{"formula": "Mg₈YZn₄", "sg": "I4/mmm, no. 139", "case": "point defect Li_Mg (14-fold site), on 1 of 32 sublattice sites", "xc": "DFT (PBEsol)", "remark": "doubtful", "substitutional energy [eV]": -0.07}
{"formula": "Cu₃VSe₄ (copper vanadium selenide)", "sg": "P4̄3m, no. 215", "case": "point defect Ni_Cu, on 1 of 12 sublattice sites", "xc": "DFT (LDA)", "remark": "doubtful: it includes the strain energy of another functional's geometry", "substitutional energy [eV]": 0.43}
{"formula": "SrNi2Si2N", "sg": "I4/mmm", "case": "La substituting for Sr, 1 in 5", "xc": "r²SCAN+SOC", "remark": "doubtful: it includes the strain energy of another functional's geometry", "substitutional energy [eV]": -0.86}
{"formula": "Co₂In₃", "sg": "P3̄m1, no. 164", "case": "point defect Zn_Co, on 1 of 12 sublattice sites", "xc": "MACE-MPA-0 (machine-learned potential)", "substitutional energy [eV]": -0.16}
{"formula": "BaSrCa₂Cu", "sg": "P2/m, no. 10", "case": "point defect La_Ba, on 1 of 6 sublattice sites", "xc": "hybrid DFT (HSE06)", "substitutional energy [eV]": 0.65}
{"formula": "Cd₆SeTe₅", "sg": "P1, no. 1", "case": "point defect Br_Se, on 1 of 4 sublattice sites", "xc": "SevenNet-0 (machine-learned potential)", "substitutional energy [eV]": -0.30}
{"formula": "fluorite-type PtSn₂", "sg": "Fm3̄m, no. 225", "case": "point defect Zn_Pt, on 1 of 8 sublattice sites", "xc": "vdW-DF-C09", "remark": "doubtful: it includes the strain energy of another functional's geometry", "substitutional energy [eV]": 1.59}
{"formula": "Ta₂Ti₃C₅", "sg": "R3̄m, no. 166", "case": "point defect N_C (next to 6 Ti), on 1 of 20 sublattice sites", "xc": "MACE-MPA-0 (machine-learned potential)", "substitutional energy [eV]": -1.76}
{"formula": "ferroelectric lithium niobate", "sg": "R3c, no. 161", "case": "point defect H_Li, on 1 of 14 sublattice sites", "xc": "PET-OMat-S (machine-learned potential)", "substitutional energy [eV]": 2.22}
{"formula": "LaCuPdSb₂", "sg": "Cmme, no. 67", "case": "point defect In_Sb (4-fold site), on 1 of 12 sublattice sites", "xc": "DFT (r2SCAN)", "substitutional energy [eV]": -0.05}
{"formula": "Mg₂ZrRh", "sg": "F4̄3m, no. 216", "case": "point defect In_Mg (next to 4 Mg and 4 Zr), on 1 of 16 sublattice sites", "xc": "DFT (PBEsol)", "substitutional energy [eV]": -0.62}
{"formula": "K₂MnGeF₆", "sg": "R3̄, no. 148", "case": "point defect Ag_Ge, on 1 of 4 sublattice sites", "xc": "DFT (PBEsol)", "remark": "doubtful: the cell's symmetry or starting geometry may have kept it from a lower structure", "substitutional energy [eV]": 0.93}
{"formula": "Mg₂Cd₂ZnS₅", "sg": "Cm, no. 8", "case": "point defect Ag_Zn, on 1 of 5 sublattice sites", "xc": "DFT (PBEsol)", "substitutional energy [eV]": 2.38}
{"formula": "Cr3Si-type Ti₃Pt", "case": "point defect In_Ti, on 1 of 24 sublattice sites", "xc": "PET-OMAD-S (machine-learned potential)", "substitutional energy [eV]": 0.67}
{"formula": "cubic BaMoO₃", "case": "point defect As_O, on 1 of 24 sublattice sites", "xc": "MS1", "remark": "doubtful: it includes the strain energy of another functional's geometry", "substitutional energy [eV]": 6.94}
{"formula": "NpSi₂ (neptunium disilicide)", "sg": "C2/c, no. 15", "case": "point defect Nb_Np, on 1 of 8 sublattice sites", "xc": "optPBE-vdW", "remark": "doubtful: it includes the strain energy of another functional's geometry", "substitutional energy [eV]": 1.35}
{"formula": "D022 TaPd₃", "sg": "I4/mmm, no. 139", "case": "point defect Al_Ta, on 1 of 9 sublattice sites", "xc": "DFT (PBEsol)", "substitutional energy [eV]": -0.44}
{"formula": "Sc3In2GaN6", "sg": "Pm", "case": "Zr substituting for Sc (site 3 of 3), 1 in 12", "xc": "r²SCAN+rVV10", "remark": "doubtful", "substitutional energy [eV]": 0.79}
{"formula": "Cd₈SSe₃Te₄", "sg": "P3m1, no. 156", "case": "point defect P_Se (site 2 of 3), on 1 of 9 sublattice sites", "xc": "DFT (PBEsol)", "substitutional energy [eV]": 1.76}
{"formula": "Cu₃GaAl₂Se₆", "sg": "C2, no. 5", "case": "point defect As_Se (site 4 of 6), on 1 of 12 sublattice sites", "xc": "DFT (LDA)", "remark": "doubtful: it includes the strain energy of another functional's geometry", "substitutional energy [eV]": 1.30}
{"formula": "Sn₂Ge₂SeTe₃", "sg": "R3m, no. 160", "case": "point defect Bi_Ge (next to 3 Se and 3 Te), on 1 of 8 sublattice sites", "xc": "hybrid DFT (HSE06)", "remark": "doubtful: it includes the strain energy of another functional's geometry", "substitutional energy [eV]": 0.41}
{"formula": "CaMgLaAg", "sg": "P4mm", "case": "Cd substituting for Mg, 1 in 8", "xc": "DFT (PBEsol)", "substitutional energy [eV]": -0.50}
{"formula": "Ga6AlP2As5", "sg": "Cm", "case": "Sb substituting for P (next to 1 Al and 3 Ga), 1 in 6", "xc": "DFT (r2SCAN)", "substitutional energy [eV]": 0.91}
{"formula": "Ti₄VAl₂C₃", "sg": "R3̄m, no. 166", "case": "point defect Cl_C (next to 3 Ti and 3 V), on 1 of 12 sublattice sites", "xc": "DFT (r2SCAN)", "substitutional energy [eV]": 2.65}
{"formula": "KInBr3", "sg": "P-3", "case": "Tl substituting for In (site 2 of 2), 1 in 8", "xc": "rev-vdW-DF2", "remark": "doubtful: it includes the strain energy of another functional's geometry", "substitutional energy [eV]": 0.79}
{"formula": "InGaAsSb", "sg": "P222₁, no. 17", "case": "point defect Se_Sb, on 1 of 8 sublattice sites", "xc": "DFT (r2SCAN)", "substitutional energy [eV]": -0.30}
{"formula": "Ge₉Si₅", "sg": "Imm2, no. 44", "case": "point defect B_Ge (site 1 of 9), on 1 of 18 sublattice sites", "xc": "DFT (r2SCAN)", "remark": "doubtful: it includes the strain energy of another functional's geometry", "substitutional energy [eV]": 0.96}
{"formula": "Ga₃AlPSb₃", "sg": "Amm2, no. 38", "case": "point defect Si_Sb (next to 4 Ga), on 1 of 12 sublattice sites", "xc": "BLYP+D3", "remark": "doubtful: it includes the strain energy of another functional's geometry", "substitutional energy [eV]": 0.53}
{"formula": "InGa₄P₂Sb₃", "sg": "Cm, no. 8", "case": "point defect Si_Ga (next to 1 P and 3 Sb), on 1 of 12 sublattice sites", "xc": "DFT (r2SCAN)", "substitutional energy [eV]": 1.47}
{"formula": "Sn2GeSi2", "sg": "C2/m", "case": "As substituting for Ge, 1 in 6", "xc": "DFT (r2SCAN)", "substitutional energy [eV]": 0.34}
{"formula": "delafossite ScCuO2", "sg": "R-3m", "case": "Al substituting for Cu, 1 in 7", "xc": "DFT (r2SCAN)", "substitutional energy [eV]": -0.67}
{"formula": "CaYPd4In2", "sg": "P-6m2", "case": "W substituting for Ca, 1 in 4", "xc": "PET-MAD-S 1.6 (machine-learned potential)", "substitutional energy [eV]": 3.90}